orthorhombic CdCa₂As₂ (space group Cmc2₁) was studied in r2SCAN+rVV10, where its rms displacement of As along the a axis at 298 K equals 0.086 Å, its root mean square displacement (RMSD) of As along the crystallographic b axis at 298 K equals 0.096 Å and its As c-axis RMS displacement at 298 K equals 0.121 Å.

Within r2SCAN+rVV10, tetragonal SnIn₂S (space group I-42d) is found to have an In c-axis RMS displacement at 298 K of 0.138 Å, a u_rms of In perpendicular to c at 298 K of 0.135 Å, a Sn c-axis RMS displacement at 298 K of 0.137 Å, a u_rms of Sn perpendicular to c at 298 K of 0.130 Å, a S c-axis RMS displacement at 298 K of 0.120 Å and a u_rms of S perpendicular to c at 298 K of 0.117 Å.

monoclinic K₂B₂Se₇ (space group C2/c) was studied in r2SCAN+rVV10, where its rms displacement of Se along the a axis at 298 K equals 0.140 Å, its root mean square displacement (RMSD) of Se along the crystallographic b axis at 298 K equals 0.143 Å and its Se c-axis RMS displacement at 298 K equals 0.143 Å.

tetragonal ScGeSbO₆ (space group P4₂nm) was studied in DFT (r2SCAN), where its Sc c-axis RMS displacement at 298 K equals 0.053 Å, its u_rms of Sc perpendicular to c at 298 K equals 0.066 Å, its Ge c-axis RMS displacement at 298 K equals 0.048 Å, its u_rms of Ge perpendicular to c at 298 K equals 0.056 Å, its Sb c-axis RMS displacement at 298 K equals 0.045 Å and its u_rms of Sb perpendicular to c at 298 K equals 0.052 Å.

Within DFT (r2SCAN), orthorhombic TaGaZn₂N₄ (space group Pmn2₁) is found to have an rms displacement of Ta along the a axis at 298 K of 0.053 Å, a root mean square displacement (RMSD) of Ta along the crystallographic b axis at 298 K of 0.056 Å, a Ta c-axis RMS displacement at 298 K of 0.061 Å, an rms displacement of N along the a axis at 298 K of 0.070 Å, a root mean square displacement (RMSD) of N along the crystallographic b axis at 298 K of 0.070 Å and a N c-axis RMS displacement at 298 K of 0.072 Å.

Within DFT (r2SCAN), monoclinic MnMgCa₂Se₄ (space group P2/m) is found to have an rms displacement of Mn along the a axis at 298 K of 0.117 Å, a root mean square displacement (RMSD) of Mn along the crystallographic b axis at 298 K of 0.114 Å, a Mn c-axis RMS displacement at 298 K of 0.116 Å, an rms displacement of Se along the a axis at 298 K of 0.089 Å, a root mean square displacement (RMSD) of Se along the crystallographic b axis at 298 K of 0.091 Å and a Se c-axis RMS displacement at 298 K of 0.091 Å.

Within r2SCAN+U, TaMoO4 (space group I41md) is found to have a Ta c-axis RMS displacement at 298 K of 0.063 Å, a u_rms of Ta perpendicular to c at 298 K of 0.062 Å, a Mo c-axis RMS displacement at 298 K of 0.057 Å, a u_rms of Mo perpendicular to c at 298 K of 0.057 Å, an O c-axis RMS displacement at 298 K of 0.070 Å and a u_rms of O perpendicular to c at 298 K of 0.086 Å.

monoclinic K₃BS₃ (space group P2₁/c) was studied in r2SCAN+rVV10, where its rms displacement of S along the a axis at 298 K equals 0.152 Å, its root mean square displacement (RMSD) of S along the crystallographic b axis at 298 K equals 0.148 Å and its S c-axis RMS displacement at 298 K equals 0.139 Å.

MgNi2TeO6 (space group P21/c) was studied in r2SCAN+U, where its rms displacement of Mg along the a axis at 298 K equals 0.100 Å, its root mean square displacement (RMSD) of Mg along the crystallographic b axis at 298 K equals 0.065 Å, its Mg c-axis RMS displacement at 298 K equals 0.117 Å, its rms displacement of Ni along the a axis at 298 K equals 0.065 Å, its root mean square displacement (RMSD) of Ni along the crystallographic b axis at 298 K equals 0.076 Å and its Ni c-axis RMS displacement at 298 K equals 0.071 Å.

Within DFT (r2SCAN), tetragonal CdAg₂SiS₄ (space group I-42m) is found to have an Ag c-axis RMS displacement at 298 K of 0.161 Å, a u_rms of Ag perpendicular to c at 298 K of 0.202 Å, a Cd c-axis RMS displacement at 298 K of 0.154 Å, a u_rms of Cd perpendicular to c at 298 K of 0.132 Å, a Si c-axis RMS displacement at 298 K of 0.103 Å and a u_rms of Si perpendicular to c at 298 K of 0.098 Å.

orthorhombic ThMnSe₃ (space group Cmcm) was studied in DFT (r2SCAN), where its rms displacement of Mn along the a axis at 298 K equals 0.168 Å, its root mean square displacement (RMSD) of Mn along the crystallographic b axis at 298 K equals 0.128 Å, its Mn c-axis RMS displacement at 298 K equals 0.101 Å, its rms displacement of Th along the a axis at 298 K equals 0.073 Å, its root mean square displacement (RMSD) of Th along the crystallographic b axis at 298 K equals 0.098 Å and its Th c-axis RMS displacement at 298 K equals 0.091 Å.

tetragonal GaLaSrO₄ (space group I4mm) was studied in DFT (r2SCAN), where its O c-axis RMS displacement at 298 K equals 0.088 Å and its u_rms of O perpendicular to c at 298 K equals 0.095 Å.

Within DFT (r2SCAN), SrCa3S4 (space group Cmmm) is found to have an rms displacement of Sr along the a axis at 298 K of 0.086 Å, a root mean square displacement (RMSD) of Sr along the crystallographic b axis at 298 K of 0.085 Å, a Sr c-axis RMS displacement at 298 K of 0.084 Å, an rms displacement of Ca along the a axis at 298 K of 0.091 Å, a root mean square displacement (RMSD) of Ca along the crystallographic b axis at 298 K of 0.091 Å and a Ca c-axis RMS displacement at 298 K of 0.092 Å.

trigonal Fe₄CaBaO₈ (space group P-31m) was studied in r2SCAN+U, where its O c-axis RMS displacement at 298 K equals 0.105 Å and its u_rms of O perpendicular to c at 298 K equals 0.104 Å.

Sr3CoRuO6 (space group C2/c) was studied in r2SCAN+U, where its rms displacement of Ru along the a axis at 298 K equals 0.058 Å, its root mean square displacement (RMSD) of Ru along the crystallographic b axis at 298 K equals 0.059 Å, its Ru c-axis RMS displacement at 298 K equals 0.059 Å, its rms displacement of O along the a axis at 298 K equals 0.084 Å, its root mean square displacement (RMSD) of O along the crystallographic b axis at 298 K equals 0.086 Å and its O c-axis RMS displacement at 298 K equals 0.089 Å.

rhombohedral RhYCa₃O₆ (space group R-3c) was studied in DFT (r2SCAN), where its Ca c-axis RMS displacement at 298 K equals 0.080 Å, its u_rms of Ca perpendicular to c at 298 K equals 0.082 Å, its Y c-axis RMS displacement at 298 K equals 0.057 Å, its u_rms of Y perpendicular to c at 298 K equals 0.071 Å, its Rh c-axis RMS displacement at 298 K equals 0.051 Å and its u_rms of Rh perpendicular to c at 298 K equals 0.059 Å.